AgS3Br (P-1) was studied in r2SCAN+rVV10, where its V_zz(Ag) equals 1.27 ×10²¹ V/m², its η of the EFG at Ag equals 0.26, its V_zz(Br) equals 6.83 ×10²¹ V/m², its η of the EFG at Br equals 0.96, its magnitude of the Br quadrupole coupling constant equals 51.0 MHz and its highest nuclear quadrupole resonance frequency of bromine equals 29.1 MHz.
Within r²SCAN, Tl5Nd3 (Cmcm, orthorhombic) is found to have a shear modulus of 24.6 GPa, a Young's modulus E of 64.6 GPa, a Poisson coefficient of 0.31, a D_calc of 10.6 g cm⁻³, a bulk modulus (K) of 57.7 GPa and a universal elastic anisotropy (A_U) of 0.10.